Simulation summary

| crystal | space group | system | functional | remark | formation enthalpy [eV] |
|---|---|---|---|---|---|
| Ca4AuAg2 | #166 | neutral C in an interstitial position (C_i), 28-atom cell, μi = μi(pure element) | r2SCAN+SOC | doubtful: it includes the strain energy of another functional's geometry | 1.93 |
| Pt3Ag5 | #166 | neutral Pt vacancy defect (VPt), 32-atom host supercell, Pt-rich regime | GGA-PBEsol | - | 1.61 |
| Cd2ZnS3 | #8 | neutral Zn vacancy defect (VZn) (site 2 of 2), 36-atom cell, μi = μi(pure element) | r²SCAN | - | 4.59 |
| Ti3Ta2NbRu6 | I4mm | neutral Ti-on-Ru antisite (site 2 of 3), 24-atom cell, from the pure elements | GGA-PBEsol | - | -0.09 |
| La2InGe | Amm2 | neutral La vacancy (next to 4 Ge and 3 In), 28-atom cell, from the pure elements | vdW-DF-C09 | doubtful: it includes the strain energy of another functional's geometry | 3.27 |
| In3Al2Sb5 | Cm | neutral Sb vacancy (site 2 of 5), 30-atom cell, from the pure elements | HSE | doubtful: it includes the strain energy of another functional's geometry | 2.98 |
| SrRuTeO6 | #149 | neutral O vacancy defect (VO), 27-atom cell, μi = μi(pure element) | MACE-MPA-0 (machine-learned potential) | - | 2.92 |
| TiNbMo6 | #38 | neutral Mo vacancy defect (VMo) (site 4 of 4), 32-atom cell, μi = μi(pure element) | DFT-LDA | doubtful: it includes the strain energy of another functional's geometry | 3.69 |
| TiPd6Ni | #123 | neutral Ni vacancy defect (VNi), 32-atom cell, μi = μi(pure element) | GGA-PBEsol | doubtful | 0.94 |
| PdSnS | P213 | neutral S vacancy, 24-atom cell, from the pure elements | SOGGA | - | 2.34 |
| BaLaAgS3 | #11 | neutral antisite S on the Ag sublattice (SAg), 24-atom cell, μi = μi(pure element) | r²SCAN | - | 1.29 |
| HfZr2TaSe8 | #10 | neutral Se vacancy defect (VSe) (next to 2 Hf and 1 Zr), 24-atom cell, μi = μi(pure element) | rev-vdW-DF2 | - | 3.61 |